Computed values

Q: What does PBEsol on r²SCAN geometries give for an O vacancy (2.0 Å into the amorphous Al2O3 from the electrode's outer plane; nearest its centre are Al at 1.6 Å, Ta at 2.0 Å and O at 2.6 Å) in a stack of amorphous Al$_{2}$O$_{3}$ capacitor with TaN(001) electrodes and 4.8 excess O atoms per nm² (remark: atoms' shifts narrowly missed their lab check; one small model of the interface; the stack has a lower, rebuilt form; a lower structure may be missing)?
A: The defect-induced Al 2p BE shift in the initial-state approximation (one atom, 1.6 Å from the defect center) is 0.20 eV, the defect-induced Ta 4f BE shift in the initial-state approximation (one atom, 2.0 Å from the defect center) is -0.41 eV, the defect-induced O 1s BE shift in the initial-state approximation (one atom, 2.6 Å from the defect center) is 0.15 eV, the defect-induced O 1s BE shift in the initial-state approximation (one atom, 2.7 Å from the defect center) is 0.05 eV, the defect-induced N 1s BE shift in the initial-state approximation (one atom, 2.8 Å from the defect center) is 0.34 eV and the defect-induced initial-state N 1s binding-energy shift for one atom 3.0 Å from the defect center (lower-valued of 2 site types at that distance) is 0.02 eV.

Task: estimate the PBEsol on HSE06 geometries result for Cu on Ga's site with added H (charge 0; spin moment 1 μB; 1.6 Å into the amorphous InGaZnO4 from the interface; nearest its centre are O at 1.0 Å, H at 1.3 Å and Cu at 1.3 Å) in a stack of non-crystalline Al$_{2}$O$_{3}$ layer over a non-crystalline InGaZnO$_{4}$ underlayer (remark: atoms' shifts narrowly missed their lab check; one small model of the interface).
Answer: defect-induced Al 2p BE shift in the initial-state approximation (one atom, 2.8 Å from the defect center) 0.23 eV, defect-induced O 1s BE shift in the initial-state approximation (one atom, 2.9 Å from the defect center) -0.05 eV, defect-induced O 1s BE shift in the initial-state approximation (one atom, 3.0 Å from the defect center) -0.11 eV, defect-induced In 3d BE shift in the initial-state approximation (one atom, 3.1 Å from the defect center) -0.05 eV, defect-induced O 1s BE shift in the initial-state approximation (one atom, 3.1 Å from the defect center) 0.01 eV and defect-induced Ga 2p BE shift in the initial-state approximation (one atom, 3.1 Å from the defect center) -0.17 eV

Task: estimate the PBEsol on HSE06 geometries result for interstitial H (charge -1; 2.0 Å into the amorphous Al2O3 from the interface; nearest its centre are H at 0.0 Å, Al at 1.6 Å and Al at 2.0 Å) in a stack of non-crystalline ZrO$_{2}$ layer over a non-crystalline Al$_{2}$O$_{3}$ underlayer (remark: atoms' shifts narrowly missed their lab check; one small model of the interface; includes a wider rearrangement of the stack).
Answer: defect-induced Al 2p BE shift in the initial-state approximation (one atom, 1.6 Å from the defect center) -0.85 eV, defect-induced Al 2p BE shift in the initial-state approximation (one atom, 2.0 Å from the defect center) -0.33 eV, defect-induced O 1s BE shift in the initial-state approximation (one atom, 2.2 Å from the defect center) -1.00 eV, defect-induced O 1s BE shift in the initial-state approximation (one atom, 2.3 Å from the defect center) -0.45 eV, defect-induced O 1s BE shift in the initial-state approximation (one atom, 2.5 Å from the defect center) -0.07 eV and defect-induced O 1s BE shift in the initial-state approximation (one atom, 2.6 Å from the defect center) -0.60 eV

Q: What does PBEsol on HSE06 geometries give for an O vacancy with added N (charge 0; spin moment 1 μB; 5.3 Å into the amorphous Al2O3 from the interface; nearest its centre are N at 0.0 Å, Al at 1.9 Å and Al at 2.0 Å) in a stack of non-crystalline Al$_{2}$O$_{3}$ layer over a non-crystalline In$_{3}$GaZn$_{2}$O$_{8}$ underlayer (remark: atoms' shifts narrowly missed their lab check; one small model of the interface)?
A: The defect-induced Al 2p BE shift in the initial-state approximation (one atom, 1.9 Å from the defect center) is -0.32 eV, the change in Al 2p binding energy on introducing the defect (initial-state model, 2-atom average at 2.0 Å from the defect centre) is -0.36 eV, the defect-induced Al 2p BE shift in the initial-state approximation (one atom, 2.4 Å from the defect center) is 0.09 eV, the defect-induced initial-state O 1s binding-energy shift for one atom 2.6 Å from the defect center (3rd highest value among 3 site types at that distance) is -0.03 eV, the initial-state contribution to the defect-induced O 1s binding-energy shift ΔE$_{B}$ of an individual atom 2.6 Å from the defect center (algebraically 2nd highest of 3 distinct shifts at that distance) is 0.08 eV and the initial-state O 1s BE shift due to the defect for the atom with the highest of 3 distinct values 2.6 Å from its center is 0.42 eV.

Q: What does PBEsol on HSE06 geometries give for an O vacancy with added H (charge -1; 1.2 Å into the amorphous Al2O3 from the interface; nearest its centre are H at 0.0 Å, Al at 1.6 Å and Al at 1.7 Å) in a stack of non-crystalline Al$_{2}$O$_{3}$ layer over a non-crystalline SiO$_{2}$ underlayer (remark: atoms' shifts narrowly missed their lab check; one small model of the interface; atoms move off their sites)?
A: The defect-induced initial-state Al 2p binding-energy shift for one atom 3.2 Å from the defect center (lower-valued of 2 site types at that distance) is -0.55 eV, the defect-induced Al 2p core-level binding energy shift (initial-state approximation, single atom at 3.2 Å from the defect centre, higher-valued of 2 groups there) is -0.36 eV, the defect-induced O 1s BE shift in the initial-state approximation (one atom, 3.4 Å from the defect center) is -0.34 eV and the defect-induced Al 2p BE shift in the initial-state approximation (one atom, 3.5 Å from the defect center) is -0.66 eV.

Q: What does PBEsol on HSE06 geometries give for an O vacancy with 2 N in place of 2 O beside it (charge +2; 1.2 Å into the amorphous Al2O3 from the interface; nearest its centre are Al at 1.3 Å, N at 1.6 Å and N at 1.8 Å) in a stack of non-crystalline Al$_{2}$O$_{3}$ layer over a non-crystalline InGaZn$_{4}$O$_{7}$ underlayer (remark: atoms' shifts narrowly missed their lab check; one small model of the interface; includes a wider rearrangement of the stack)?
A: The defect-induced Al 2p BE shift in the initial-state approximation (one atom, 1.3 Å from the defect center) is 0.33 eV, the defect-induced Zn 2p BE shift in the initial-state approximation (one atom, 2.3 Å from the defect center) is 0.13 eV, the defect-induced O 1s BE shift in the initial-state approximation (one atom, 2.4 Å from the defect center) is 1.02 eV, the defect-induced Ga 2p BE shift in the initial-state approximation (one atom, 2.4 Å from the defect center) is -0.46 eV, the defect-induced Zn 2p BE shift in the initial-state approximation (one atom, 2.7 Å from the defect center) is 1.22 eV and the defect-induced O 1s BE shift in the initial-state approximation (one atom, 2.7 Å from the defect center) is 1.67 eV.

Q: What does PBEsol on HSE06 geometries give for an Al dangling bond (backed by three N) (charge 0; spin moment 1 μB; 0.7 Å into the Al0.25Ga0.75N from the interface at the metal face (0001) of Al0.25Ga0.75N; nearest its centre are Al at 0.0 Å, N at 1.9 Å and N at 1.9 Å) in a stack of Si3N4 on the polar faces of Al0.25Ga0.75N (remark: atoms' shifts narrowly missed their lab check; one small model of the interface)?
A: The defect-induced Al 2p BE shift in the initial-state approximation (one atom, 0.0 Å from the defect center) is 0.51 eV, the defect-induced initial-state N 1s binding-energy shift for one atom 1.9 Å from the defect center (lower-valued of 2 site types at that distance) is 0.03 eV, the average initial-state N 1s BE shift due to the defect for the 2 atoms in the higher-valued of 2 groups 1.9 Å from its center is 0.10 eV, the defect-induced Al 2p BE shift in the initial-state approximation (one atom, 3.1 Å from the defect center) is 0.04 eV, the change in Ga 2p binding energy on introducing the defect (initial-state model, 2-atom average at 3.1 Å from the defect centre) is 0.01 eV and the defect-induced N 1s BE shift in the initial-state approximation (one atom, 3.2 Å from the defect center) is 0.00 eV.

Q: What does PBEsol on r²SCAN geometries give for H on O's site (1.8 Å into the amorphous Al2O3 from the electrode's outer plane; nearest its centre are H at 0.0 Å, Al at 1.7 Å and Ti at 2.0 Å) in a stack of amorphous Al$_{2}$O$_{3}$ capacitor with TiN(001) electrodes and 5.2 excess O atoms per nm² (remark: atoms' shifts narrowly missed their lab check; one small model of the interface; the stack has a lower, rebuilt form)?
A: The defect-induced Al 2p BE shift in the initial-state approximation (one atom, 1.7 Å from the defect center) is 0.20 eV, the defect-induced Ti 2p BE shift in the initial-state approximation (one atom, 2.0 Å from the defect center) is -0.32 eV, the defect-induced Al 2p BE shift in the initial-state approximation (one atom, 2.5 Å from the defect center) is -0.04 eV, the change in O 1s binding energy on introducing the defect (initial-state model, 2-atom average at 2.7 Å from the defect centre) is 0.12 eV, the defect-induced initial-state N 1s binding-energy shift for one atom 2.8 Å from the defect center (lower-valued of 2 site types at that distance) is 0.04 eV and the defect-induced N 1s core-level binding energy shift (initial-state approximation, single atom at 2.8 Å from the defect centre, higher-valued of 2 groups there) is 0.10 eV.

Q: What does PBEsol on HSE06 geometries give for an O vacancy (charge +2; 5.8 Å into the amorphous Al2O3 from the interface; nearest its centre are Al at 2.1 Å, O at 2.5 Å and O at 2.5 Å) in a stack of Al$_{2}$O$_{3}$-covered, cation-terminated In$_{0.5}$Ga$_{0.5}$As(001) (remark: atoms' shifts narrowly missed their lab check; one small model of the interface; the alloy is an ordered stand-in; atoms move off their sites)?
A: The defect-induced Al 2p BE shift in the initial-state approximation (one atom, 2.1 Å from the defect center) is 0.63 eV, the defect-induced initial-state O 1s binding-energy shift for one atom 2.5 Å from the defect center (lower-valued of 2 site types at that distance) is -0.72 eV, the defect-induced O 1s core-level binding energy shift (initial-state approximation, single atom at 2.5 Å from the defect centre, higher-valued of 2 groups there) is 0.98 eV, the defect-induced Al 2p BE shift in the initial-state approximation (one atom, 2.5 Å from the defect center) is 0.69 eV, the defect-induced O 1s BE shift in the initial-state approximation (one atom, 2.6 Å from the defect center) is 1.32 eV and the defect-induced O 1s BE shift in the initial-state approximation (one atom, 2.7 Å from the defect center) is 0.74 eV.

Task: estimate the PBEsol on r²SCAN geometries result for a Mo vacancy (0.3 Å outside the electrode's outer plane; nearest its centre are O at 2.5 Å, O at 2.5 Å and O at 2.6 Å) in a stack of amorphous Al$_{2}$O$_{3}$ film with Mo(110) top and bottom electrodes and 6.2 × 10¹⁴ cm⁻² of extra oxygen (remark: atoms' shifts narrowly missed their lab check; one small model of the interface; the stack has a lower, rebuilt form).
Answer: defect-induced Al 2p BE shift in the initial-state approximation (one atom, 3.5 Å from the defect center) -0.50 eV and defect-induced O 1s BE shift in the initial-state approximation (one atom, 3.7 Å from the defect center) -0.06 eV